Computed values

PBEsol run on Au5Bi (P2/m, monoclinic) finished: E_f = 0.05 eV per atom
r²SCAN+rVV10 run on Mo2SbTe3 (P-3m1, trigonal) (remark: doubtful: two programs disagree under rev-vdW-DF2) finished: E_f = 0.16 eV per atom
PBEsol run on Cd2Si (Fm-3m, cubic) finished: E_f = 0.20 eV per atom
r²SCAN+rVV10 run on Co3Ag6Sn2Bi (P3m1, trigonal) finished: E_f = 0.26 eV per atom
r²SCAN+rVV10 run on La2Sb2Te3 (R-3m, rhombohedral) finished: E_f = -0.31 eV per atom
SOGGA run on Cr2MoCo5 (Cmmm) finished: E_f = 0.06 eV per atom
PET-OMAD-S (machine-learned potential) run on MgGa2SiAs4 (Ama2, orthorhombic) finished: E_f = -0.25 eV per atom
r2SCAN run on BaSrGa4 (P2/m, monoclinic) finished: E_f = -0.59 eV per atom
BLYP run on BaFeNiP2 (F222, orthorhombic) (remark: doubtful: it includes the strain energy of another functional's geometry) finished: E_f = -0.73 eV per atom
PBEsol run on MgLa2C2 (I4/mmm, tetragonal) finished: E_f = 0.15 eV per atom
PBEsol run on Fe2LaO (Imma, orthorhombic) finished: E_f = -0.62 eV per atom
r2SCAN run on Fe3Ni5 (R-3m, rhombohedral) finished: E_f = -0.01 eV per atom
MACE-MPA-0 (machine-learned potential) run on Ca4CoSe5 (R-3m, rhombohedral) finished: E_f = -1.54 eV per atom
PBEsol run on Ta2RuGe2 (P4/mbm, tetragonal) finished: E_f = -0.27 eV per atom
RPA@r²SCAN run on Ti3WCN2 (Imm2, orthorhombic) finished: E_f = -1.07 eV per atom
PBEsol run on B4BiAsSb2 (Amm2) finished: E_f = 0.44 eV per atom
RPA@r²SCAN run on Al2Nb2C3 (C2/m, monoclinic) finished: E_f = -0.07 eV per atom
LDA run on HfSn4Se10 (P-3m1, trigonal) (remark: doubtful: it includes the strain energy of another functional's geometry) finished: E_f = -0.52 eV per atom
LDA run on BaPbMnO4 (I4mm) (remark: doubtful: it includes the strain energy of another functional's geometry) finished: E_f = -2.32 eV per atom
PET-OMAD-S (machine-learned potential) run on Cu2CdSnSe3Te (Ama2, orthorhombic) finished: E_f = -0.28 eV per atom
MACE-MPA-0 (machine-learned potential) run on Ag10Au2In3Bi (Pmmm, orthorhombic) finished: E_f = -0.04 eV per atom
HSE06 run on Mo2Ag2CoAl3 (P4mm, tetragonal) (remark: doubtful) finished: E_f = 0.06 eV per atom
r2SCAN run on Sc5Rh4Cu (P4/mmm, tetragonal) (remark: doubtful: it includes the strain energy of another functional's geometry) finished: E_f = -0.92 eV per atom
PET-OMat-S (machine-learned potential) run on TaNb5Co4Ni2 (Imm2, orthorhombic) finished: E_f = -0.12 eV per atom
r2SCAN run on PtCo3Ga4 (R3) finished: E_f = -0.29 eV per atom
SCAN run on Ti3CrB4 (R-3m) (remark: doubtful: it includes the strain energy of another functional's geometry) finished: E_f = -0.34 eV per atom
PBEsol run on TaMn4Al3 (P4/mmm) finished: E_f = -0.22 eV per atom
r2SCAN run on Ag3AuSb4Te4 (P-1), P-1 order with 33% unlike pairs (remark: doubtful: it includes the strain energy of another functional's geometry) finished: E_f = -0.01 eV per atom
OFR2 run on Ru2CuAl6 (C2/m), C2/m order (remark: doubtful: it includes the strain energy of another functional's geometry) finished: E_f = -0.28 eV per atom
HSE06 run on CuSiNS (R3m, rhombohedral) (remark: doubtful: it includes the strain energy of another functional's geometry) finished: E_f = 0.55 eV per atom
r²SCAN+rVV10 run on Sr2Ti2SnO8 (C2/m) finished: E_f = -3.07 eV per atom
HSE06 run on Lu3Si7 (Cmmm, orthorhombic) finished: E_f = -0.37 eV per atom